First-principles data

With r2SCAN on r2SCAN+rVV10 geometries, we obtain for an unsupported 5-cation-layer Hf$_{0.5}$Zr$_{0.5}$O$_{2}$ (211) slab cleaved from the antipolar Pbca phase (indexed with a = 10.0 Å, b = 5.2 Å, c = 5.1 Å, alternating Hf/Zr planes, +3% in-plane biaxial strain, unpassivated) (remark: not checked against measurements; it may have no barrier to the lower form; only metastable) a surface energy (mean of both faces, relative to the equally strained crystal) of 1.4 J/m², an energy relative to the bulk monoclinic (P21/c) phase without strain of 515.8 meV per cation and a magnitude of the difference between its faces' vacuum levels of 0.08 eV.
With r2SCAN+rVV10, we obtain for a Pca2_1 HfO$_{2}$ (010) slab in vacuum (2 cation layers) (polar axis: c, surface substitution: one O by 2 F, substitutions per face: 2, cell area: 26 Å²) (remark: not checked against measurements; it may have no barrier to the lower form; only metastable) a surface energy (mean of both faces, relative to the crystal and free HF and H2O at 0 K) of -0.9 J/m², an energy relative to the bulk monoclinic (P21/c) phase and free HF and H2O at 0 K of -660.7 meV per cation and an energy above the lowest structure found for this film of 484 meV per cation.
Calculations on a freestanding (112)-oriented tetragonal ZrO$_{2}$ (P42/nmc) thin film with a thickness of 8 cation layers (hkl in the 3.6 × 3.6 × 5.2 Å cell setting, O → 2 F substitution at a coverage of 2 per 37 Å² on each surface) with LDA on r2SCAN+rVV10 geometries (remark: not checked against measurements; it may have no barrier to the lower form; only metastable) yield a surface energy (mean of both faces, relative to the crystal and free HF and H2O at 0 K) of -0.5 J/m², an energy relative to the bulk monoclinic (P21/c) phase and free HF and H2O at 0 K of -82.1 meV per cation and a magnitude of the difference between its faces' vacuum levels of 0.00 eV.
Calculations on the (7 11 9) surface of TiN [Fm-3m] (unreconstructed, vicinal to N-ended (111), second lowest-energy edge termination in PBEsol at midway chemical potentials, whose least coordinated atom is N with 2 neighbours, stoichiometric) with LDA on rescaled PBEsol geometries (remark: not checked against measurements; may include a rearrangement that the flat terrace's cell can't make) yield a surface energy (chemical potentials midway between the pure elements' limits) of 4.4 J/m².